Calculated properties

PbTe2 [I4/mcm, #140], point defect P_Te, on 1 of 16 sublattice sites by HSE06 (remark: doubtful: it includes the strain energy of another functional's geometry) -> substitution energy 1.10 eV
In7P6Sb [R3m, #160], point defect Sb_i (q = 0), 42-atom supercell, referenced to the pure elements by PBEsol -> defect formation energy 2.16 eV
BaAl2S4 [P4/nbm, #125] by PBEsol -> hole mass (harmonic mean over directions) 0.797 m_e, shear modulus (Hill average) 20.03 GPa, Young's modulus (Hill average) 50.63 GPa, elastic constant C11 59.52 GPa, elastic constant C12 17.64 GPa
ZrNbSe3Te [Pm] by rVV10 -> volume 25.4 Å³/atom
Sc2CuGa2 [P4/mbm, #127], point defect Ga_Sc (q = 0), calculated in a cell of 30 atoms by HISS -> density of states within about 0.4 eV of the Fermi level 0.435 states/eV per atom
double perovskite La2CoPtO6, (010)-oriented surface, 11.6 Å thick by r²SCAN -> largest spin moment on one atom 2.763 μB
BiSb3Si6S18 [P3] by PET-MAD-S 1.6 (machine-learned potential) -> shear modulus (Hill average) 6.26 GPa, Young's modulus (Hill average) 16.90 GPa, highest zone-centre vibration of the computed cell 562.1 cm⁻¹, Poisson's ratio (Hill average) 0.350
Mo2SnS6 [P3m1, #156], point defect V_S (q = 0) (site 4 of 6), 36-atom supercell, referenced to the pure elements by rVV10 -> defect formation energy 3.45 eV